Cd2Si2P3As in C2 by DFT-HSE06 => average bond length from Si to its 4 closest atoms 2.278 angstrom
Sn3Si3N8 in Pm by DFT-HSE06 => average bond length from Si to its 4 closest atoms 1.771 angstrom, average bond length from Sn to its 4 closest atoms 2.002 angstrom